According to r²SCAN, Fe5 Sn7(110) surface (space group I4mm) has a specific surface energy of 0.76 J/m².

According to r2SCAN+D4, Bi1 S2 (space group C2/m) has an energy barrier for interlayer sliding of 3.80 meV/Å^2 and an interlayer sliding barrier (at the harder gap if there are two) of 3.80 meV/Å^2.

At the r2SCAN+rVV10 level, K1 P1 Zn1 (space group P6₃/mmc) shows a formation energy of -0.58 eV per atom.

At the r2SCANh level, Ag7 Al8 Li1 O32 Zn16 (space group I-42m) shows a net magnetic moment μ of 0.00 Bohr magnetons per atom.

According to r²SCAN, the (001) surface of Mn3O4 (space group I41/amd) has a specific surface energy of 0.88 J/m².

According to G0W0 from r2SCAN (with r2SCAN's spin-orbit coupling added), Sr2Bi2O5 (space group Pnma) has a smallest direct bandgap in single-shot GW (G₀W₀) with spin–orbit effects of 3.98 eV and a computed direct QP gap minus fundamental QP gap (G_0W_0, SOC included) of 0.05 eV.

At the r2SCAN+rVV10 level, Te2 Tl1 Y1(0001) surface (space group R-3m) shows a specific surface energy of 0.32 J/m².

According to HSE06, MgCdSi2P4 (space group I-42m) has a computed band gap of 1.42 eV.

At the r2SCAN+rVV10 level, αII-VO(PO₄) shows a net magnetic moment μ of 0.00 Bohr magnetons per atom.

At the r²SCAN level, NaCl-type MoN (no spin) shows a formation energy of -0.08 eV per atom. In the lab, MoN (phase not stated) shows a formation enthalpy of -17 kcal/mol.

At the r²SCAN level, As1 B1 Si2(111) surface (space group I-42d) (remark: may be polar) shows a specific surface energy of 1.62 J/m².

At the r²SCAN level, Ag1 Cu2 Y2(041) surface (space group Cmmm) shows a specific surface energy of 1.12 J/m².

According to r2SCAN+rVV10, Sb4As3Te (space group Pm) has a net magnetic moment μ of 0.00 Bohr magnetons per atom.

At the HSE06 level, Rb2Ti6O13 (space group C2/m) shows a computed smallest direct gap of 4.50 eV and a computed E_gap with SO coupling of 4.36 eV.

At the HSE06 level, Ga2Se3 (space group C2/c) shows a computed smallest direct gap of 2.25 eV and a computed E_gap with SO coupling of 2.20 eV. Experimentally, Ga2Se3 (phase not stated) has a band gap of 1.98 eV. Experimentally, Ga2Se3 (α, sphalerite, F-43m) has a smallest direct gap of 2.1 eV.

At the r²SCAN level, Sc3 Se1(210) surface (space group Pnma) shows a specific surface energy of 1.21 J/m².

At the r2SCAN, against HSE06's band edges level, vanadium on the gallium site in Ga6 O14 Sr5 (space group P2₁/c) shows a donor depth below E_c of 1.23 eV and an energy separation between the deepest defect level and the nearest band edge of 2.28 eV.

At the r²SCAN level, a neutral molybdenum vacancy in La1 Mo1 O5 (space group P2₁/c) shows a total magnetic moment change ΔM upon vacancy formation of 0.00 μB.

At the r2SCAN+rVV10 level, Cd1 Hg4 Se4 Te1 (space group I-4m2) shows a density of 7.52 g/cm³, a decomposition energy ΔE_d (compound minus competing phases) of 23 meV atom⁻¹, an energy of cohesion of 2.05 eV per atom and a density of states at the Fermi level of 0.01 per eV per atom.

At the r2SCAN+rVV10 level, Bi1 La1 Sn1(010) surface (space group Cmcm) shows a specific surface energy of 1.03 J/m².

According to r²SCAN, Ge1 Si2 Ta5 (space group I4/mcm) has an average volume per atom of 16.0 Å³/atom.

According to r²SCAN, Cu6 Ge1(01-12) surface (space group R-3m) has an E_vac − E_F of 4.44 eV.

According to r²SCAN, Au4 Hf1 (space group Pnma) has a formation energy of -0.43 eV per atom.

At the r2SCAN+U level, Mg1 Mn1 Ni1 O12 Ti4 Zn1 (space group P1) shows a net magnetic moment μ of 0.00 Bohr magnetons per atom.

At the r²SCAN level, BiRuO4 (space group P21/c) shows a highest magnetic moment on any atom of 1.26 μB, a net magnetization of 0.00 T and an energy of the lowest non-ferromagnetic order relative to the ferromagnetic state of -162 meV per magnetic atom.

At the r2SCANh level, Bi8 O48 Rh1 Sr16 Y7 (space group P-1) shows an average volume per atom of 14.5 Å³/atom.

According to r²SCAN, Ga4 Ge1 Sb2 Te1 (space group I-42m) has a density of 5.42 g/cm³, a decomposition energy ΔE_d (compound minus competing phases) of 5 meV atom⁻¹ and an energy of cohesion of 3.06 eV per atom.

At the r²SCAN level, N36 Tc1 W18 Zn17(201) surface (space group Cm) (remark: perhaps lowered by a distortion) shows a specific surface energy of 1.96 J/m².

According to HSE06, a neutral oxygen vacancy in Ag3 O4 Sb1 (space group P4₁22) has a total magnetic moment change ΔM upon vacancy formation of 0.00 μB.

According to HSE06, Ba1 O24 Sr7 Ti8 (space group Pm-3m) has a computed band gap of 3.32 eV.

At the r2SCAN+U+rVV10 level, Sr2NiWO6 (space group I4/m) shows a K_0 of 160 GPa.

According to G0W0 with spin-orbit coupling, Ag2ZnGeTeS3 (space group Cm) has a computed band gap of 1.22 eV.